Relaxed structures from a DFT study of interstitial C at the ⟨100⟩ edge dislocation in W (Im-3m)

They can include metastable forms and reference structures, such as a clean host or a free molecule. Learned potentials proposed many of the starting structures, and made any amorphous part.

The defect in the dipole's cell (CW588), relaxed in PBEsol with the first 380 atoms held:
589
Lattice="33.445 0 0 0.0809 31.2054 2.2307 0 0 8.9226" pbc="T T T"
W 2.45 0.112 2.232
W 5.795 0.27 2.232
W 12.425 0.322 2.232
W 9.115 0.389 2.233
W 30.802 2.045 2.232
W 0.664 2.185 2.232
W 3.999 2.333 2.232
W 14.274 2.309 2.232
W 7.396 2.539 2.232
W 10.779 2.627 2.232
W 22.636 4.068 2.231
W 25.859 4.076 2.231
W 19.402 4.161 2.232
W 29.096 4.163 2.231
W 16.137 4.323 2.232
W 32.348 4.284 2.231
W 2.171 4.414 2.232
W 12.809 4.541 2.233
W 5.481 4.56 2.232
W 8.957 4.834 2.232
W 21.084 6.326 2.231
W 24.266 6.288 2.231
W 27.449 6.329 2.231
W 17.896 6.437 2.232
W 30.641 6.422 2.231
W 0.392 6.541 2.232
W 14.69 6.59 2.232
W 3.595 6.667 2.232
W 11.393 6.681 2.233
W 6.807 6.814 2.232
W 22.718 8.534 2.231
W 25.854 8.534 2.232
W 19.59 8.608 2.232
W 28.993 8.598 2.231
W 16.487 8.743 2.232
W 32.126 8.707 2.232
W 1.792 8.837 2.232
W 13.454 8.913 2.232
W 4.85 8.987 2.232
W 7.802 9.185 2.233
W 10.563 9.183 2.232
W 21.205 10.814 2.231
W 24.3 10.77 2.231
W 27.401 10.803 2.231
W 18.135 10.932 2.232
W 30.495 10.9 2.231
W 0.12 11.032 2.232
W 15.109 11.109 2.232
W 3.159 11.185 2.232
W 12.132 11.34 2.232
W 6.156 11.366 2.233
W 9.147 11.52 2.232
W 25.846 13.027 2.231
W 19.71 13.134 2.232
W 28.918 13.105 2.231
W 31.969 13.237 2.232
W 16.683 13.304 2.232
W 1.557 13.392 2.232
W 13.679 13.516 2.232
W 4.576 13.559 2.232
W 7.603 13.698 2.233
W 10.657 13.694 2.232
W 30.408 15.446 2.232
W 33.437 15.603 2.232
W 15.21 15.702 2.232
W 3.022 15.76 2.233
W 6.063 15.893 2.233
W 9.124 15.944 2.233
W 12.184 15.875 2.233
W 31.872 17.814 2.232
W 1.46 17.969 2.232
W 4.512 18.101 2.233
W 7.584 18.179 2.233
W 10.661 18.172 2.233
W 33.31 20.174 2.232
W 2.935 20.306 2.233
W 6.028 20.403 2.233
W 9.13 20.437 2.233
W 12.224 20.392 2.233
W 1.303 22.499 2.233
W 4.436 22.608 2.233
W 7.576 22.673 2.232
W 10.712 22.672 2.233
W 2.789 24.784 2.233
W 5.981 24.877 2.233
W 9.164 24.918 2.233
W 1.082 26.922 2.233
W 4.334 27.044 2.233
W 7.571 27.131 2.233
W 10.794 27.138 2.233
W 32.765 29.021 2.232
W 2.628 29.161 2.232
W 5.926 29.295 2.233
W 12.462 29.318 2.232
W 9.198 29.371 2.233
W 0.782 0.036 4.463
W 4.119 0.189 4.463
W 14.101 0.205 4.463
W 7.46 0.346 4.463
W 10.766 0.388 4.463
W 29.15 1.976 4.462
W 32.454 2.115 4.462
W 15.971 2.182 4.463
W 2.324 2.257 4.463
W 5.684 2.424 4.463
W 12.457 2.529 4.462
W 9.075 2.605 4.463
W 21.022 4.102 4.462
W 24.245 4.059 4.462
W 27.475 4.113 4.462
W 17.77 4.238 4.462
W 30.719 4.221 4.462
W 0.532 4.348 4.462
W 14.488 4.428 4.463
W 3.808 4.481 4.462
W 7.179 4.674 4.463
W 10.594 4.912 4.462
W 22.674 6.297 4.462
W 25.855 6.3 4.462
W 19.489 6.374 4.462
W 29.042 6.37 4.462
W 16.29 6.512 4.463
W 32.237 6.48 4.462
W 1.988 6.603 4.462
W 5.187 6.731 4.463
W 13.061 6.655 4.463
W 8.479 6.904 4.462
W 24.284 8.525 4.462
W 21.151 8.563 4.462
W 27.423 8.559 4.462
W 30.56 8.65 4.462
W 18.032 8.67 4.462
W 0.24 8.77 4.463
W 14.951 8.826 4.463
W 3.329 8.908 4.463
W 11.968 9.009 4.462
W 6.335 9.067 4.464
W 9.197 9.36 4.463
W 22.75 10.782 4.462
W 25.85 10.777 4.462
W 28.95 10.845 4.462
W 19.666 10.865 4.462
W 16.614 11.014 4.463
W 32.033 10.962 4.462
W 1.644 11.107 4.463
W 13.614 11.212 4.463
W 4.661 11.273 4.463
W 7.637 11.475 4.463
W 10.658 11.481 4.463
W 24.307 13.019 4.462
W 21.236 13.073 4.462
W 27.384 13.057 4.462
W 18.192 13.211 4.462
W 30.446 13.166 4.462
W 0.043 13.313 4.463
W 15.179 13.408 4.463
W 3.068 13.475 4.463
W 6.085 13.639 4.463
W 12.176 13.619 4.463
W 9.13 13.722 4.463
W 31.923 15.524 4.463
W 1.507 15.683 4.463
W 4.54 15.831 4.463
W 13.7 15.797 4.463
W 7.59 15.933 4.464
W 10.656 15.926 4.463
W 33.387 17.894 4.463
W 2.984 18.04 4.463
W 12.194 18.133 4.463
W 6.046 18.15 4.464
W 9.123 18.187 4.464
W 1.396 20.244 4.463
W 4.48 20.361 4.463
W 7.579 20.429 4.463
W 10.68 20.424 4.464
W 2.869 22.557 4.463
W 6.007 22.647 4.463
W 9.146 22.681 4.463
W 1.193 24.726 4.463
W 4.387 24.836 4.464
W 7.574 24.906 4.463
W 10.756 24.91 4.463
W 2.711 26.986 4.463
W 5.955 27.093 4.463
W 9.185 27.148 4.463
W 0.975 29.091 4.463
W 4.28 29.231 4.463
W 7.566 29.345 4.463
W 10.829 29.363 4.463
W 32.647 31.17 4.463
W 2.45 0.112 6.693
W 5.795 0.27 6.694
W 12.425 0.322 6.694
W 9.115 0.389 6.694
W 30.802 2.045 6.693
W 0.664 2.185 6.693
W 3.999 2.333 6.693
W 14.274 2.309 6.694
W 7.396 2.539 6.694
W 10.779 2.627 6.694
W 22.636 4.068 6.693
W 25.859 4.076 6.693
W 19.402 4.161 6.693
W 29.096 4.163 6.693
W 16.137 4.323 6.693
W 32.348 4.284 6.693
W 2.171 4.414 6.693
W 12.809 4.541 6.694
W 5.481 4.56 6.694
W 8.957 4.834 6.694
W 21.084 6.326 6.693
W 24.266 6.288 6.693
W 27.449 6.329 6.693
W 17.896 6.437 6.693
W 30.641 6.422 6.693
W 0.392 6.541 6.693
W 14.69 6.59 6.693
W 3.595 6.667 6.693
W 11.393 6.681 6.694
W 6.807 6.814 6.693
W 22.718 8.534 6.693
W 25.854 8.534 6.693
W 19.59 8.608 6.693
W 28.993 8.598 6.693
W 16.487 8.743 6.693
W 32.126 8.707 6.693
W 1.792 8.837 6.693
W 13.454 8.913 6.693
W 4.85 8.987 6.694
W 7.802 9.185 6.694
W 10.563 9.183 6.694
W 21.205 10.814 6.693
W 24.3 10.77 6.692
W 27.401 10.803 6.693
W 18.135 10.932 6.693
W 30.495 10.9 6.693
W 0.12 11.032 6.693
W 15.109 11.109 6.693
W 3.159 11.185 6.693
W 12.132 11.34 6.693
W 6.156 11.366 6.694
W 9.147 11.52 6.694
W 25.846 13.027 6.693
W 19.71 13.134 6.693
W 28.918 13.105 6.693
W 31.969 13.237 6.693
W 16.683 13.304 6.693
W 1.557 13.392 6.693
W 13.679 13.516 6.694
W 4.576 13.559 6.694
W 7.603 13.698 6.694
W 10.657 13.694 6.694
W 30.408 15.446 6.693
W 33.437 15.603 6.694
W 15.21 15.702 6.693
W 3.022 15.76 6.694
W 6.063 15.893 6.694
W 9.124 15.944 6.694
W 12.184 15.875 6.694
W 31.872 17.814 6.693
W 1.46 17.969 6.694
W 4.512 18.101 6.694
W 7.584 18.179 6.694
W 10.661 18.172 6.694
W 33.31 20.174 6.694
W 2.935 20.306 6.694
W 6.028 20.403 6.694
W 9.13 20.437 6.694
W 12.224 20.392 6.694
W 1.303 22.499 6.694
W 4.436 22.608 6.694
W 7.576 22.673 6.694
W 10.712 22.672 6.694
W 2.789 24.784 6.694
W 5.981 24.877 6.694
W 9.164 24.918 6.694
W 1.082 26.922 6.694
W 4.334 27.044 6.694
W 7.571 27.131 6.694
W 10.794 27.138 6.694
W 32.765 29.021 6.693
W 2.628 29.161 6.694
W 5.926 29.295 6.694
W 12.462 29.318 6.694
W 9.198 29.371 6.694
W 0.782 0.036 8.924
W 4.119 0.189 8.924
W 14.101 0.205 8.925
W 7.46 0.346 8.925
W 10.766 0.388 8.925
W 29.15 1.976 8.924
W 32.454 2.115 8.924
W 15.971 2.182 8.924
W 2.324 2.257 8.924
W 5.684 2.424 8.925
W 12.457 2.529 8.924
W 9.075 2.605 8.925
W 21.022 4.102 8.924
W 24.245 4.059 8.924
W 27.475 4.113 8.924
W 17.77 4.238 8.924
W 30.719 4.221 8.924
W 0.532 4.348 8.924
W 14.488 4.428 8.925
W 3.808 4.481 8.924
W 7.179 4.674 8.924
W 10.594 4.912 8.924
W 22.674 6.297 8.924
W 25.855 6.3 8.924
W 19.489 6.374 8.924
W 29.042 6.37 8.923
W 16.29 6.512 8.924
W 32.237 6.48 8.924
W 1.988 6.603 8.924
W 5.187 6.731 8.925
W 13.061 6.655 8.925
W 8.479 6.904 8.924
W 24.284 8.525 8.924
W 21.151 8.563 8.924
W 27.423 8.559 8.924
W 30.56 8.65 8.924
W 18.032 8.67 8.924
W 0.24 8.77 8.924
W 14.951 8.826 8.924
W 3.329 8.908 8.924
W 11.968 9.009 8.924
W 6.335 9.067 8.925
W 9.196 9.36 8.925
W 22.75 10.782 8.924
W 25.85 10.777 8.924
W 28.95 10.845 8.924
W 19.666 10.865 8.924
W 16.614 11.014 8.925
W 32.033 10.962 8.924
W 1.644 11.107 8.925
W 13.614 11.212 8.924
W 4.661 11.273 8.925
W 7.637 11.475 8.925
W 10.658 11.481 8.925
W 24.307 13.019 8.924
W 21.236 13.073 8.924
W 27.384 13.057 8.924
W 18.192 13.211 8.924
W 30.446 13.166 8.924
W 0.043 13.313 8.925
W 15.179 13.408 8.924
W 3.068 13.475 8.924
W 6.085 13.639 8.925
W 12.176 13.619 8.925
W 9.13 13.722 8.925
W 31.923 15.524 8.924
W 1.507 15.683 8.924
W 4.54 15.831 8.924
W 13.7 15.797 8.924
W 7.59 15.933 8.924
W 10.656 15.926 8.924
W 33.387 17.894 8.923
W 2.984 18.04 8.924
W 12.194 18.133 8.924
W 6.046 18.15 8.924
W 9.123 18.187 8.924
W 1.396 20.244 8.924
W 4.48 20.361 8.924
W 7.579 20.429 8.924
W 10.68 20.424 8.924
W 2.869 22.557 8.924
W 6.007 22.647 8.924
W 9.146 22.681 8.924
W 1.193 24.726 8.924
W 4.387 24.836 8.924
W 7.574 24.906 8.924
W 10.756 24.91 8.924
W 2.711 26.986 8.924
W 5.955 27.093 8.924
W 9.185 27.148 8.924
W 0.975 29.091 8.924
W 4.28 29.231 8.924
W 7.566 29.345 8.924
W 10.829 29.363 8.924
W 32.647 31.17 8.924
W 15.818 0.066 2.232
W 24.235 1.84 2.231
W 20.966 1.898 2.232
W 27.505 1.911 2.231
W 17.655 2.071 2.232
W 22.769 13.032 2.231
W 21.244 15.327 2.231
W 24.307 15.257 2.231
W 27.37 15.309 2.231
W 18.219 15.504 2.232
W 22.774 17.503 2.231
W 25.833 17.5 2.231
W 28.857 17.646 2.231
W 19.752 17.689 2.23
W 16.749 17.905 2.232
W 13.721 18.074 2.232
W 24.296 19.662 2.229
W 27.279 19.839 2.231
W 21.299 19.858 2.235
W 30.272 20.024 2.231
W 18.326 20.1 2.231
W 15.297 20.276 2.233
W 22.896 21.966 2.215
W 25.639 22.025 2.234
W 28.578 22.224 2.232
W 19.993 22.298 2.23
W 31.635 22.372 2.232
W 16.95 22.465 2.231
W 13.843 22.599 2.233
W 26.599 24.402 2.233
W 29.824 24.544 2.233
W 18.742 24.618 2.218
W 33.035 24.668 2.232
W 15.539 24.771 2.232
W 12.348 24.881 2.232
W 24.396 26.386 2.223
W 20.663 26.647 2.236
W 27.93 26.646 2.236
W 31.252 26.793 2.232
W 17.305 26.885 2.229
W 14.032 27.046 2.232
W 22.635 28.613 2.233
W 26.015 28.666 2.232
W 19.178 28.898 2.231
W 29.422 28.87 2.232
W 15.775 29.14 2.231
W 24.312 30.828 2.229
W 20.998 30.909 2.229
W 27.631 30.932 2.232
W 17.61 31.142 2.231
W 30.977 31.093 2.232
W 22.098 24.451 2.311
W 22.602 1.852 4.462
W 25.866 1.862 4.462
W 19.314 1.975 4.462
W 22.773 15.274 4.462
W 25.842 15.267 4.462
W 19.728 15.407 4.462
W 28.892 15.372 4.462
W 16.715 15.604 4.462
W 24.303 17.47 4.462
W 21.253 17.578 4.462
W 27.351 17.557 4.462
W 30.365 17.732 4.462
W 18.253 17.801 4.462
W 15.24 17.997 4.463
W 22.771 19.7 4.462
W 25.806 19.71 4.462
W 28.771 19.935 4.462
W 19.824 19.99 4.462
W 31.785 20.102 4.462
W 16.819 20.192 4.462
W 13.765 20.342 4.463
W 24.263 21.766 4.461
W 27.095 22.146 4.462
W 21.514 22.249 4.462
W 30.095 22.301 4.463
W 18.498 22.372 4.462
W 33.186 22.439 4.463
W 15.404 22.536 4.463
W 12.281 22.644 4.463
C 22.448 24.308 4.462
W 24.752 24.308 4.462
W 28.219 24.484 4.462
W 20.252 24.567 4.462
W 31.432 24.606 4.463
W 17.13 24.697 4.463
W 13.941 24.835 4.463
W 22.669 26.419 4.463
W 26.181 26.51 4.462
W 29.609 26.727 4.463
W 18.94 26.8 4.462
W 32.893 26.858 4.463
W 15.663 26.972 4.463
W 12.409 27.105 4.463
W 24.349 28.627 4.462
W 20.936 28.732 4.463
W 27.726 28.77 4.462
W 31.1 28.948 4.462
W 17.457 29.033 4.462
W 14.112 29.238 4.463
W 22.66 30.838 4.462
W 25.972 30.864 4.462
W 19.316 31.017 4.462
W 29.305 31.013 4.462
W 22.099 24.45 6.613
W 15.822 0.064 6.694
W 24.234 1.841 6.693
W 20.967 1.897 6.693
W 27.506 1.911 6.693
W 17.655 2.071 6.693
W 22.769 13.032 6.693
W 21.245 15.327 6.694
W 24.307 15.257 6.693
W 27.37 15.309 6.693
W 18.219 15.504 6.693
W 22.773 17.503 6.693
W 25.833 17.5 6.693
W 28.857 17.646 6.693
W 19.752 17.689 6.694
W 16.749 17.904 6.693
W 13.721 18.073 6.694
W 24.296 19.662 6.696
W 27.279 19.839 6.693
W 21.299 19.858 6.69
W 30.272 20.023 6.693
W 18.326 20.099 6.694
W 15.297 20.276 6.693
W 22.896 21.965 6.709
W 25.639 22.026 6.689
W 28.578 22.224 6.692
W 19.993 22.298 6.695
W 31.635 22.372 6.693
W 16.95 22.465 6.694
W 13.843 22.599 6.693
W 26.597 24.402 6.691
W 29.824 24.545 6.693
W 18.742 24.618 6.707
W 33.035 24.667 6.694
W 15.539 24.771 6.693
W 12.347 24.881 6.694
W 24.396 26.387 6.703
W 20.664 26.647 6.688
W 27.93 26.646 6.69
W 31.252 26.793 6.693
W 17.305 26.885 6.695
W 14.032 27.046 6.693
W 22.635 28.613 6.692
W 26.015 28.666 6.692
W 19.179 28.898 6.694
W 29.422 28.871 6.693
W 15.775 29.139 6.695
W 24.312 30.829 6.695
W 20.997 30.909 6.695
W 27.631 30.932 6.693
W 17.61 31.142 6.694
W 30.977 31.093 6.693
W 22.602 1.851 8.923
W 25.866 1.862 8.923
W 19.314 1.975 8.923
W 22.772 15.277 8.923
W 25.841 15.269 8.923
W 19.729 15.408 8.924
W 28.892 15.373 8.924
W 16.715 15.604 8.924
W 24.303 17.475 8.923
W 21.255 17.587 8.924
W 27.349 17.562 8.923
W 30.364 17.732 8.924
W 18.251 17.8 8.923
W 15.239 17.997 8.924
W 22.78 19.714 8.923
W 25.802 19.722 8.923
W 28.773 19.935 8.923
W 19.823 19.997 8.924
W 31.786 20.102 8.924
W 16.82 20.195 8.924
W 13.765 20.343 8.924
W 24.256 21.833 8.923
W 27.095 22.143 8.923
W 21.481 22.199 8.924
W 30.096 22.303 8.924
W 18.49 22.38 8.924
W 33.187 22.439 8.924
W 15.403 22.539 8.924
W 12.28 22.644 8.924
W 24.91 24.323 8.925
W 20.382 24.543 8.923
W 28.222 24.481 8.924
W 31.432 24.606 8.924
W 17.144 24.698 8.924
W 13.941 24.834 8.924
W 22.695 26.373 8.924
W 26.231 26.534 8.923
W 29.608 26.727 8.924
W 18.981 26.78 8.924
W 32.894 26.859 8.924
W 15.666 26.97 8.924
W 12.41 27.104 8.924
W 24.326 28.605 8.924
W 20.954 28.712 8.924
W 27.732 28.78 8.924
W 31.1 28.949 8.924
W 17.473 29.022 8.924
W 14.113 29.237 8.924
W 22.659 30.837 8.923
W 25.966 30.862 8.923
W 19.322 31.013 8.924
W 29.308 31.016 8.924

The defect in the perfect supercell (CW252), relaxed in PBEsol with the first 48 atoms held:
253
Lattice="22.0824 0 0 11.0412 20.0759 0 0 0 8.9226" pbc="T T T"
W 7.887 2.231 0
W 7.887 6.692 0
W 6.309 8.923 0
W 9.464 8.923 0
W 14.196 11.153 0
W 23.66 11.153 0
W 15.773 13.384 0
W 18.928 13.384 0
W 22.082 13.384 0
W 17.35 15.615 0
W 20.505 15.615 0
W 18.928 17.845 0
W 7.887 0 2.231
W 7.887 4.461 2.231
W 6.309 6.692 2.231
W 9.464 6.692 2.231
W 7.887 8.923 2.231
W 11.041 8.923 2.231
W 26.814 8.923 2.231
W 12.619 11.153 2.231
W 25.237 11.153 2.231
W 17.35 13.384 2.231
W 20.505 13.384 2.231
W 18.928 15.615 2.231
W 7.887 2.231 4.461
W 7.887 6.692 4.461
W 6.309 8.923 4.461
W 9.464 8.923 4.461
W 14.196 11.153 4.461
W 23.66 11.153 4.461
W 15.773 13.384 4.461
W 18.928 13.384 4.461
W 22.082 13.384 4.461
W 17.35 15.615 4.461
W 20.505 15.615 4.461
W 18.928 17.845 4.461
W 7.887 0 6.692
W 7.887 4.461 6.692
W 6.309 6.692 6.692
W 9.464 6.692 6.692
W 7.887 8.923 6.692
W 11.041 8.923 6.692
W 26.814 8.923 6.692
W 12.619 11.153 6.692
W 25.237 11.153 6.692
W 17.35 13.384 6.692
W 20.505 13.384 6.692
W 18.928 15.615 6.692
W 3.151 -0.001 0.003
W 6.309 0 0
W 9.464 0.001 0
W 12.622 -0.001 0.003
W 7.887 11.148 0.006
W 26.813 11.149 0.004
W 11.043 11.15 0.003
W 9.467 13.371 0.012
W 12.622 13.378 0.006
W 25.234 13.377 0.007
W 28.389 13.371 0.012
W 11.054 15.594 0.015
W 14.199 15.613 0.006
W 23.656 15.612 0.006
W 26.801 15.593 0.014
W 29.97 15.586 0.026
W 12.625 17.838 0.011
W 15.774 17.846 0.003
W 22.081 17.845 0.004
W 25.229 17.836 0.012
W 28.36 17.781 0.031
W 31.577 17.784 0.029
W 11.043 20.056 0.023
W 26.811 20.055 0.022
W 29.965 19.822 0.26
W 4.733 0 2.232
W 11.041 0 2.232
W 3.156 2.231 2.226
W 6.31 2.23 2.229
W 9.465 2.23 2.229
W 12.619 2.231 2.227
W 15.762 2.232 2.21
W 18.927 2.223 2.219
W 22.094 2.232 2.209
W 4.734 4.461 2.227
W 11.04 4.461 2.227
W 14.192 4.464 2.215
W 17.348 4.462 2.19
W 20.508 4.464 2.191
W 23.665 4.465 2.215
W 12.616 6.694 2.223
W 15.77 6.699 2.213
W 18.927 6.708 2.198
W 22.086 6.7 2.213
W 25.24 6.694 2.224
W 14.194 8.926 2.224
W 17.349 8.931 2.218
W 20.506 8.931 2.219
W 23.661 8.926 2.224
W 6.309 11.148 2.237
W 9.465 11.148 2.236
W 15.772 11.156 2.227
W 18.928 11.158 2.224
W 22.083 11.156 2.227
W 7.887 13.373 2.246
W 11.045 13.376 2.241
W 14.198 13.383 2.234
W 23.657 13.382 2.234
W 26.81 13.375 2.241
W 12.625 15.607 2.243
W 15.776 15.614 2.233
W 22.079 15.614 2.234
W 25.23 15.606 2.243
W 14.198 17.843 2.238
W 17.351 17.846 2.232
W 20.505 17.846 2.231
W 23.657 17.843 2.239
W 12.627 20.073 2.238
W 25.229 20.072 2.238
W 9.47 15.596 2.257
W 28.386 15.595 2.257
W 11.053 17.826 2.26
W 26.802 17.826 2.26
W 29.969 17.785 2.311
W 28.357 20.055 2.289
W 31.58 20.058 2.288
W 17.317 2.248 4.404
W 20.539 2.252 4.404
W 15.761 4.481 4.433
W 18.927 4.522 4.381
W 22.095 4.481 4.432
W 14.189 6.7 4.449
W 17.345 6.71 4.435
W 20.511 6.711 4.435
W 23.667 6.7 4.449
W 18.927 8.934 4.446
W 0.011 -0.001 4.482
W 3.155 0 4.465
W 6.309 0.001 4.463
W 9.464 0.001 4.463
W 12.618 0 4.466
W 15.762 -0.001 4.483
W 18.929 0.007 4.473
W 1.585 2.234 4.454
W 4.732 2.231 4.46
W 11.041 2.231 4.46
W 14.188 2.233 4.455
W 3.158 4.464 4.454
W 6.31 4.461 4.461
W 9.464 4.461 4.46
W 12.616 4.464 4.454
W 4.735 6.693 4.458
W 11.039 6.693 4.459
W 12.617 8.924 4.458
W 15.77 8.931 4.451
W 22.086 8.931 4.451
W 25.239 8.924 4.458
W 7.887 11.149 4.468
W 11.042 11.15 4.465
W 17.35 11.159 4.456
W 20.506 11.158 4.455
W 26.813 11.15 4.465
W 9.466 13.375 4.474
W 12.621 13.381 4.468
W 25.235 13.381 4.468
W 28.39 13.376 4.473
W 11.044 15.608 4.479
W 14.198 15.613 4.469
W 23.657 15.613 4.468
W 26.811 15.607 4.479
W 29.97 15.599 4.494
W 12.623 17.843 4.477
W 15.774 17.846 4.465
W 22.081 17.846 4.466
W 25.232 17.842 4.478
W 28.389 17.843 4.501
W 31.549 17.845 4.502
W 18.931 2.484 6.432
W 1.565 0.002 6.7
W 4.729 0.001 6.694
W 11.045 0 6.695
W 14.209 0 6.703
W 17.386 0.022 6.731
W 20.469 0.028 6.729
W 3.151 2.231 6.689
W 6.31 2.23 6.692
W 9.465 2.231 6.692
W 12.623 2.231 6.689
W 15.771 2.25 6.67
W 22.085 2.252 6.67
W 4.734 4.462 6.688
W 11.04 4.461 6.689
W 14.189 4.469 6.681
W 17.32 4.522 6.663
W 20.536 4.526 6.661
W 23.668 4.47 6.68
W 12.615 6.694 6.686
W 15.761 6.713 6.677
W 18.927 6.721 6.667
W 22.095 6.713 6.678
W 25.24 6.694 6.686
W 14.193 8.929 6.686
W 17.348 8.935 6.68
W 20.508 8.936 6.68
W 23.663 8.929 6.686
W 6.309 11.149 6.697
W 9.465 11.149 6.697
W 15.772 11.156 6.689
W 18.927 11.159 6.686
W 22.083 11.157 6.688
W 7.887 13.374 6.706
W 11.044 13.378 6.7
W 14.198 13.383 6.695
W 23.658 13.383 6.695
W 26.812 13.377 6.701
W 9.468 15.6 6.709
W 12.622 15.61 6.702
W 15.774 15.615 6.694
W 22.081 15.615 6.695
W 25.233 15.609 6.702
W 28.387 15.599 6.709
W 11.045 17.839 6.711
W 14.197 17.845 6.699
W 17.351 17.846 6.693
W 20.504 17.846 6.693
W 23.659 17.844 6.698
W 26.811 17.838 6.709
W 29.97 17.82 6.729
C 18.927 1.115 7.807
W 1.565 2.23 8.912
W 4.728 2.231 8.92
W 11.045 2.23 8.921
W 14.209 2.229 8.915
W 17.386 2.202 8.887
W 20.469 2.209 8.884
W 3.156 4.462 8.916
W 6.31 4.461 8.921
W 9.464 4.461 8.922
W 12.618 4.462 8.916
W 15.77 4.468 8.904
W 18.927 4.487 8.885
W 22.086 4.468 8.906
W 4.733 6.692 8.92
W 11.04 6.692 8.92
W 14.192 6.697 8.912
W 17.346 6.707 8.906
W 20.51 6.707 8.906
W 23.664 6.698 8.913
W 12.617 8.923 8.92
W 15.771 8.928 8.915
W 18.928 8.933 8.909
W 22.085 8.929 8.914
W 25.238 8.923 8.92
W 17.35 11.158 8.918
W 20.506 11.158 8.918
